Simulation summary

Crystal & System & Functional & Remark & Result \\
\hline
I atom transfer from adsorbed SiClI₃ to the Si-terminated Mo₅Si₃(110) surface, leaving SiClI₂* & - & optB88-vdW//rev-vdW-DF2 & the same calculation in rev-vdW-DF2 missed its lab check & energy barrier for the surface reaction from the adsorbed initial state 1.17 eV; transition-state energy referenced to the vapor-phase reactant -1.30 eV \\
reaction Mo(CH3C(O)CC(CH3)O)(acac)* → Mo(acac)* + CH3C(O)CC(CH3)O* on Mo(110) precovered with 11.4 O per nm² & 1.75 nm² cell, acac: acetylacetonate & rev-vdW-DF2 & this method missed its lab check on clean surfaces' barriers; the layer rearranges into a higher form than its reference, and a lower one may exist; an adsorbed state may be short-lived; the layer has a lower arrangement that the search missed; the barrier may be too low, as DFT didn't follow the whole path & energy barrier for the surface reaction from the adsorbed initial state 1.35 eV \\